First-principles data

| formula | method | shortest bond from adsorbate C to surface Sc [Å] | shortest bond from adsorbate C to surface Al [Å] | longest C-C bond length within the adsorbate [Å] |
|---|---|---|---|---|
| cyclopentadiene adsorbed on Al/Sc-terminated Al3Sc(111) | rev-vdW-DF2 | 2.45 | 2.30 | 1.54 |